DFT results

CrTaC₂ (P4/mmm) by PBEsol => C12 207.2 GPa, C13 101.5 GPa, C33 628.2 GPa, C44 151.9 GPa, largest on-site spin moment 1.850 Bohr magnetons, Poisson's ratio (Voigt–Reuss–Hill average) 0.226
Ag₂CuSnSe₄ (I4̄2m), neutral Cu antisite on the Ag site (Cu_Ag), 32-atom supercell by r2SCAN+SOC => density of states within about 0.4 eV of the Fermi energy 0.504 states/eV per atom
D019 Fe₃Sn (P6₃/mmc), Pt replacing Sn (Pt_Sn), on 1 of 6 sublattice sites by r2SCAN => density of states within about 0.4 eV of the Fermi energy 0.576 states/eV per atom, spin polarization near the Fermi level -38.92 %, largest on-site spin moment 2.837 Bohr magnetons
Ba3ScFe2O9 (P-3m1), neutral Fe vacancy, 30-atom cell by PBEsol+DMFT => largest screened d-shell local moment in the paramagnetic phase 2.928 Bohr magnetons, max. d-shell μ_inst 3.183 Bohr magnetons
BiSe₂ (C2/m), 2D slab, 2-layer-thick film by rVV10 => IP 5.01 eV
BaAgSF(100) (P4/nmm), d_slab = 12.6 Å by PBEsol => surface energy per unit area 0.64 J/m2
ordered Cr₃Sn₀.₅Si₀.₅ (Pm3̄) by HISS => density of states within about 0.4 eV of the Fermi energy 0.484 states/eV per atom, energy relative to the composition-weighted average of Cr₃Si and Cr₃Sn in their Pm3̄n forms 10.10 meV/atom
V2MoCr (Fm-3m) by HSE03 => density of states within about 0.4 eV of the Fermi energy 0.818 states/eV per atom